Task: estimate the MACE-MPA-0 (machine-learned potential) result for orthorhombic B2Co3Mn [Fmm2, no. 42].
Answer: polycrystalline shear modulus in the Voigt-Reuss-Hill approximation 121.5 GPa, aggregate Young's modulus Y (VRH) 300.8 GPa, Poisson's ratio (Hill) 0.238, longitudinal sound velocity v_l (polycrystalline) 6.613 km s⁻¹, transverse acoustic velocity v_T in polycrystalline form 3.878 km s⁻¹ and elastic Debye temperature θ_D 622.9 K

Q: What does mTASK give for rhombohedral Ag3As2Cs3 [R-3m, no. 166]?
A: The hole effective mass (harmonic mean over directions) is 1.579 m0.

Measurements on InPt3 (Pm-3m) find a band gap of 0 eV (Cu3Au type, a metal, no gap).
Q: What does HISS give for Cu3Au-type InPt3?
A: The calculated energy gap is 0.00 eV.

Task: estimate the HSE06 result for Ba substituting for K in FrKCl2 [R-3m] (1 in 7) (remark: doubtful: the moment doesn't fit the electron count, so bands are partly filled on this k-mesh).
Answer: calculated widest gap in the density of states around E_F 5.381 eV, calculated energy gap between occupied and unoccupied states 0.000 eV, total magnetization of the cell 0.750 μB and largest atomic spin magnetic moment 0.108 μB

Q: What does r²SCAN+rVV10 give for trigonal B2F2O3Pb [P31m, no. 157]?
A: The volume is 10.2 Å^3/atom.

Q: What does PBEsol give for neutral V(Te) (next to 3 Cd and 3 Pb) in monoclinic CdPb4STe4 [C2/m, no. 12] (30 atoms per supercell, pure elements as reference)?
A: The formation energy is 1.83 eV.

Task: estimate the PBEsol result for the (100) facet of tetragonal CoFeHfSi2 [I-4m2, no. 119] (7.5 Å slab).
Answer: specific surface energy 2.92 J m-2

Q: What does PBEsol give for S(O) (5-fold site) in trigonal Ba3KO9Ru2 [P-3m1, no. 164] (substitution level 1/18) (remark: not the ground state; doubtful: the cell isn't fully relaxed)?
A: The energy of substitution is 1.65 eV.